Simulation summary

## I4/mmm Gd2BiO2(001) on Fd-3m CoAl2O4(100)
r2SCAN+rVV10 results
remark: this method failed a lab check: work of separation
work of separation (WoS): 2.90 J/m2

## Rh3Ru on amorphous HfO2
DFT (r2SCAN) results
remark: a learned potential made the glass; this method failed a lab check: effective work function on HfO₂
effective workfunction Φ_eff: 4.520 eV

## Mg2La on 3C-SiC(001)
r2SCAN with HSE06 band edges results
remark: this method failed its lab check
Schottky barrier Φn: 0.36 eV
Schottky barrier Φp: 1.86 eV

## LaPt5 on AlN(0001)
r2SCAN with HSE06 band edges results
remark: this method failed its lab check
Schottky barrier Φn: 2.96 eV
Schottky barrier Φp: 2.65 eV

## 1L WS₂ in contact with RuAl(110)
r2SCAN+rVV10 with HSE06 band edges results
remark: this method failed a lab check: a barrier's change between two contacts, against spectra
Schottky barrier Φn: 0.848 eV
Schottky barrier Φp: 1.218 eV

## largely disordered HfRu–amorphous HfO₂ interface, with 7 interfacial O atoms per nm²
r2SCAN with HSE06 band edges results
remark: a learned potential made the glass; doubtful
Schottky barrier Φp: 3.941 eV

## YInO₃(101̄0) covered by Ti₈C₅(011̄2)
r2SCAN+rVV10 with HSE06 band edges results
remark: this method failed a lab check: a barrier's change between two metals on one substrate
Schottky barrier Φn: 0.05 eV
Schottky barrier Φp: 3.53 eV

## LaPd3 on GaP(110)
r2SCAN with HSE06 band edges results
remark: this method failed its lab check
Schottky barrier Φn: 1.44 eV
Schottky barrier Φp: 0.80 eV